Computed values

| Crystal | Symmetry | Case | Theory | Remark | Result |
|---|---|---|---|---|---|
| InMe3 adsorbed on α-quartz SiO2(0001) with 9.7 F per nm² | - | non-dissociative adsorption, θ = 0.70 nm⁻² | rev-vdW-DF2//r²SCAN+rVV10 | not checked against measurements | adsorption energy (negative if bound) -0.32 eV |
| monoclinic HfO2 | P2_1/c, #14 | Ba_Hf–Vac_O, charge state -2, at the O site coordinated by 3 Hf at 2.04–2.14 Å | DFT-r2SCAN | the vacancy's electrons may be shared out unevenly | Bader charge of O (one atom 2.5 Å from the defect's centre) -1.29 e; Bader charge of Hf (one atom 2.6 Å from the defect's centre) 2.20 e; Bader charge of O (mean over 2 atoms 2.7 Å from the defect's centre) -1.31 e; Bader charge of Hf (one atom 2.7 Å from the defect's centre) 2.02 e; Bader charge of O (mean over 2 atoms 2.8 Å from the defect's centre) -1.33 e; Bader charge of O (one atom 2.9 Å from the defect's centre) -1.33 e |
| bixbyite In2O3 | - | N_O–W_In, charge state +2, C1 symmetry | RPBE at r²SCAN's lattice | - | bond length N-W (at the defect) 1.808 Å |
| polar orthorhombic (Pca21) HfO2 with Nd on 6.25% of the cation sites and compensating vacancies on 1.56% of the O sites | - | ε = -2% (biaxial), (111) film, Hf30Nd2O63 SQS supercell, uniform P reversal along the tetragonal-mediated path | r²SCAN+rVV10 | - | mean travel of the anions relative to the cations 0.539 Å; effective charge of an anion over its travel -1.95 e |
| NH2/Ir(211) precovered with hfac at a density of 1.6 nm⁻² | - | 1.82 nm² cell, hfac: hexafluoroacetylacetonate | rev-vdW-DF2 | this method missed its lab check on clean surfaces; the clean surface's cell may differ in width | change in adsorption energy from the clean surface (positive if weaker) -0.08 eV |
| Pt(CH3)3Cp adsorbed on Si-terminated PtSi(011) (axes b < a < c) precovered with 17.7 Pt per nm² | - | 1.58 nm² surface supercell | rev-vdW-DF2 | - | net Bader charge on the adsorbate 0.27 e; work function change on adsorption -1.02 eV; highest harmonic wavenumber of the adsorbate 3136 cm-1 |
| cubic Y2O3 | - | Ca_Y–Zr_Y, charge +1, spin 1/2, on the Y site with 6 O at a mean 2.28 Å and the Y site with 6 O at a mean 2.28 Å, about C1 symmetry, nucleus: Y with 6 O at 2.17 to 2.54 Å, 2.54 Å from the atom with the most spin | r²SCAN on HSE06 geometries | the isotropic part lacks core polarization | isotropic ⁸⁹Y hyperfine coupling a 7.96 MHz; axial ⁸⁹Y hyperfine coupling b (A∥ = a + 2b) -1.81 MHz |
| bulk ZnTe (F-43m) in which 3.12% of the zinc sites are occupied by lithium (impurity density 5.6×10²⁰ cm⁻³) | - | ordered neutral dopants, r2SCAN+rVV10 lattice parameters of the pristine host, spin-orbit coupling neglected | LAK on r²SCAN geometries | not checked against measurements | band velocity relative to the undoped band's (corrected for the array's band folding, at the Fermi surface) 0.97; spectral weight kept by the unfolded band (at the Fermi surface) 98 %; share of the band on Li (at the Fermi surface) 0.4 %; share of the band on the replaced atom before doping (at the Fermi surface) 0.6 % |
| Cu/o-Hf0.5Zr0.5O2/Cu stack in short circuit ((001)-oriented Pca2_1 film, (110)-oriented metal) | - | 8 cation layers thick, ordered alloy, fcc Cu strained to match the film, abrupt interfaces, single domain, polarization relative to cubic fluorite | r²SCAN+rVV10 | the same calculation in HSE06 missed its lab check | electron barrier (interface that the polarization points toward) 2.26 eV |
| amorphous In-Ga-Zn oxide (In:Ga:Zn = 10:1:1) | - | O atom (neighbours In at 2.03 Å (which has 5 O), In at 2.03 Å (6 O), In at 2.12 Å (5 O); 3.04 Å from the defect) at interstitial H (charge -1; as H on metal; nearest metals In at 1.7 Å, Zn at 2.2 Å, Ga at 3.0 Å, In at 3.1 Å and In at 3.5 Å) | DFT-r2SCAN | not checked against measurements; a learned potential made the glass; usually not the lowest form at this charge; includes a lasting rearrangement of the glass; without the cell's charged background, about 0.2 eV higher per unit of positive charge; with the core hole its sign may differ | initial-state O 1s binding-energy shift (relative to its element's mean in the defect-free film) -0.54 eV; initial-state O 1s binding-energy shift (relative to the same atom without the defect) -0.40 eV |
| polar orthorhombic (Pca21) HfO2 with Ho on 6.25% of the cation sites and compensating vacancies on 1.56% of the O sites | - | fully relaxed, one Hf30Ho2O63 SQS, uniform switching through the tetragonal P4_2/nmc structure | DFT-PBEsol | the same calculation in r2SCAN+rVV10 missed its lab check; the tetragonal structure is distorted; real films switch at far lower fields | intrinsic coercive field from the path's steepest slope (forward) 15.7 MV/cm; intrinsic coercive field from the path's steepest slope (backward) 12.2 MV/cm |
| ScN | Fm-3m, #225 | stretched along [110], otherwise unconstrained | DFT-r2SCAN | past the first instability in r2SCAN | transverse strain (along [001], at 7.5% tensile strain) -1.9 %; transverse strain (along [001], at 10% tensile strain) -2.5 %; transverse strain (along [001], at 12.5% tensile strain) -3.1 %; transverse strain (along [001], at 15% tensile strain) -3.7 %; transverse strain (along [001], at 17.5% tensile strain) -4.2 %; transverse strain (along [001], at 20% tensile strain) -4.7 % |
| monoclinic ZrO2 | - | C_O–Ge_Zr, charge +1, spin 1/2, on the O site with 4 Zr at a mean 2.21 Å, about C1 symmetry, nucleus: Zr with 7 O at 2.02 to 2.33 Å, 3.24 Å from the atom with the most spin | PBEsol on HSE06 geometries | this charge is never the stable one; the isotropic part is numerically unsure by about 3 MHz; the isotropic part lacks core polarization | isotropic ⁹¹Zr hyperfine coupling a -9.13 MHz |
| monoclinic HfO2(010) sandwiched between TiN(001) electrodes with an excess of 7.5 O atoms/nm² | - | added F atom (bonded to 3 Ti at 2.04 to 2.47 Å and 1 Hf at 2.69 Å; 0.6 Å outside the electrode's outer plane) at interstitial F (0.6 Å outside the electrode's outer plane) in a stack | PBEsol ΔSCF on r²SCAN geometries | atoms' shifts narrowly missed their lab check; one small model of the interface; includes a wider rearrangement of the stack; atoms move off their sites; the oxide's binding energies are probably too high | core-level F 1s binding energy (from the Fermi level, calibrated to one measured line) 684.96 eV |
| antiferrodistortive SrTiO3 | - | Os_Ti, total magnetic moment 1 μB for q = -1 and 0 μB for q = -2 | DFT-HSE06 | the carrier changes its orbital on the way; depends on the cell's size; may include a distortion of the host itself; such barriers missed their lab check, and real ones can be far lower | classical capture barrier from the configuration-coordinate curves (electron capture at charge -1) 0.03 eV; Marcus capture barrier (electron capture at charge -1) 0.03 eV |
| θ-Al2O3 | C2/m, #12 | F_O–H_i, charge +1, spin 1/2, on the O site with 3 Al at a mean 1.83 Å, about C1 symmetry, nucleus: F with 3 Al at 1.86 to 2.13 Å, part of the defect, 2.19 Å from the atom with the most spin | PBEsol on HSE06 geometries | this charge is never the stable one | net spin on the atom (in its Voronoi cell) 0.032 electrons |
| Ca on Ga's site with added H near the interface of Al2O3 on GaN(0001) | - | d = 3.3 Å into GaN, interface 1: Ga-polar GaN(0001)/Al2O3 | DFT-HSE06 | one site in one model | net spin moment (charge state +1) 1 μB; largest Hirshfeld spin of one atom, on N (charge state +1) 0.56 μB |
| Al2O3 on the cation-terminated In0.5Ga0.5As(001) surface | - | As atom (bonded to 1 Si at 2.41 Å, 1 Ga at 2.61 Å and 2 In at 2.67 to 2.73 Å; bonded to the added Si; 1.9 Å into the In0.5Ga0.5As from the interface) at a Ga dangling bond (backed by two As and one O) with Si in place of the Ga (charge +2; 0.9 Å into the In0.5Ga0.5As from the interface) in a stack | PBEsol ΔSCF on HSE06 geometries | atoms' shifts narrowly missed their lab check; one small model of the interface; the alloy is an ordered stand-in; includes a wider rearrangement of the stack; the defect has rebonded away from its first site | core-level As 3d binding-energy shift (relative to the mean line inside the In0.5Ga0.5As without the defect) 0.88 eV; initial-state part of the As 3d shift (relative to the mean line inside the In0.5Ga0.5As without the defect) 0.97 eV; final-state (screening) part of the As 3d shift (relative to the mean line inside the In0.5Ga0.5As without the defect) -0.09 eV |
| aqueous conversion of [Ti(C10H14N2O8)(H2O)2]²⁺ (dodecahedral, singlet, ligand bound by 2 amine N and 4 carboxyl O, protonated at carboxyl O ×2) to [TiO(C10H16N2O8)]²⁺ (capped trigonal prismatic, singlet, ligand bound by 2 amine N and 4 carboxyl O, protonated at carboxyl O ×4) | - | balanced by liquid water; ligand, in any protonation state: ethylenediaminetetraacetate | r²SCAN-D4/SMD//B3LYP-D4 with no outer waters | not checked against measurements | standard Gibbs energy change at 25 °C 27.9 kJ/mol |
| amorphous Ga2O3 (a-Ga2O3) | - | O atom (neighbours Ga at 1.91 Å (which has 5 O), Ga at 1.93 Å (5 O), Ga at 1.94 Å (5 O)), no defects, quench #5, broadening = 1 eV, energy calibrated to expt. ZnO peak | r²SCAN with half a core hole | not checked against measurements; a learned potential made the glass | peak cross-section of the O K-edge absorption (1st of 5 peaks) 1.09 Mb; peak cross-section of the O K-edge absorption (2nd of 5 peaks) 1.08 Mb; peak cross-section of the O K-edge absorption (3rd of 5 peaks) 0.77 Mb; peak cross-section of the O K-edge absorption (4th of 5 peaks) 0.67 Mb; peak cross-section of the O K-edge absorption (5th of 5 peaks) 0.59 Mb |
| gas-phase ligand-exchange reaction Hf(C2H5)Cl3 + Zn(C2H5)2 → Hf(C2H5)2Cl2 + Zn(C2H5)Cl | - | - | ωB97M-V//ωB97X-D3(BJ) | not checked against measurements; the saddle lies below the separated products; a lower saddle may exist; part of the path wasn't followed, so the barrier may be higher | transition-state enthalpy at 298 K (relative to the separated reactants, singlet path) -5.2 kJ/mol |
| low-density a-SiO2 with one extra Co atom | - | defect charge -1, energetically preferred site of each cell, arithmetic mean over cells | DFT-r2SCAN | the glass is a bond-switching model | Bader charge of Co 0.35 e; net spin moment 2 μB |
| amorphous Ga-Zn mixed oxide with a molar Ga-to-Zn ratio of 1:1 | - | O atom (neighbours Ga at 1.82 Å (which has 4 O), Ga at 1.90 Å (3 O), Zn at 1.96 Å (4 O); 3.5 Å from the defect) at an O vacancy (charge 0; the missing O was bonded to 3 Ga; nearest metals Ga at 1.5 Å, Ga at 1.9 Å, Ga at 2.1 Å, Zn at 3.2 Å and Zn at 3.6 Å) | LAK on r²SCAN geometries | such values missed their lab check; a learned potential made the glass; includes a lasting rearrangement of the glass | quadrupole coupling C_Q of ¹⁷O 4.57 MHz; field-gradient asymmetry η 0.64 |
| NiSi2 | Fm-3m, #225 | vacancy-mediated migration of Pt, occupying the Si lattice site, associated with a missing Si atom | optB86b-vdW on r²SCAN geometries | not checked against measurements; a lower, disordered structure isn't counted; may not be converged with the cell's size | solute-vacancy binding energy (positive if they attract) -0.30 eV |
| solid V(iPr-amd)(C5Me5)Cl | - | molecular crystal, space group P21/c, 4 formula units per primitive cell | PBE0-D4//rev-vdW-DF2 | the same calculation in rev-vdW-DF2 missed its lab check on differences between like compounds | static sublimation energy (no vibrations) 109.5 kJ/mol; sublimation enthalpy at 298 K (estimated as the static energy minus 2RT) 104.5 kJ/mol; D4 dispersion part of the static sublimation energy 116.7 kJ/mol |
| polar o-HfO2 with 12.5% of the cations replaced by Y, placed by filling adjacent cation planes normal to its b axis in turn, and 3.12% of the O sites vacant for compensation | - | uniform P → −P switching, polar ↔ spacer layer conversion, unstressed Hf28Y4O62 cell | DFT-r2SCAN | the same calculation in r2SCAN+rVV10 missed its lab check; real films switch at far lower fields | intrinsic coercive field from the path's steepest slope (forward) 12.2 MV/cm; intrinsic coercive field from the path's steepest slope (backward) 9.1 MV/cm |
| ordered Mg0.75Cd0.25Te | P-43m, #215 | Re_Cd, alloy with ordered site occupancies | DD-RSH-CAM | - | distance from the Re atom to its nearest neighbour, Te (charge +2) 2.61 Å; displacement of the Re atom from the lattice site (charge +2) 0.08 Å; distance from the Re atom to its nearest neighbour, Te (charge 0) 2.79 Å; displacement of the Re atom from the lattice site (charge 0) 0.00 Å |
| gaseous SiH2(nPr) | - | name: dihydrido(propyl)silicon | binary-encounter-Bethe (BEB) theory on G0W0 levels//ωB97X-D3(BJ) | not checked against measurements | total electron-impact ionization cross section at 70 eV 13.4 Å²; total electron-impact ionization cross section at 100 eV 12.7 Å²; total electron-impact ionization cross section at 200 eV 9.72 Å²; total electron-impact ionization cross section at 500 eV 5.53 Å²; total electron-impact ionization cross section at 1000 eV 3.31 Å² |
| the gas-phase protolysis SiH2(N(CH3)2)(OH) + H2O → SiH(N(CH3)2)(OH)2 + H2 | - | - | ωB97X-D3(BJ) | - | activation entropy at 298 K and 1 bar (from separated reactants, singlet path) -166.6 J/(mol K); zero-point contribution to the activation enthalpy (from separated reactants, singlet path) 2.0 kJ/mol |
| a-In–Ga–Zn–O with cation ratio In:Ga:Zn = 3:2:1 | - | Ga atom (neighbours O at 1.81, 1.82, 1.84 and 1.91 Å; nearest metal In at 2.98 Å), defect-free, melt-quenched sample 8 | LAK ΔSCF on r²SCAN geometries | not checked against measurements; a learned potential made the glass | core-level Ga 2p binding-energy shift (relative to its element's mean in the defect-free film) 0.00 eV |
| vacant Al site close to the coherent, pseudomorphic Al0.25Ga0.75N/GaN(0001) interface | - | interface 1 (Ga-polar (0001) GaN vs Al0.25Ga0.75N), 4.2 Å into Al0.25Ga0.75N, 4 N nearest neighbours | HISS | one site in one model; the defect moves or rebonds away from this site; a broken-symmetry spin state; the same calculation in HSE06 missed its lab check | effective correlation energy U (charge +2) -1.09 eV; effective correlation energy U (charge +1) 1.03 eV |
| reaction Rh(C2H4)2(Cp)* → Rh(C2H4)2* + (Cp)* on Rh(111) precovered with 7.6 CO per nm² | - | 1.57 nm² surface supercell | RPBE//rev-vdW-DF2 | DFT didn't follow the whole path; the reactant is unbound in this method, so this means little | activation barrier from the adsorbed reactant 0.58 eV |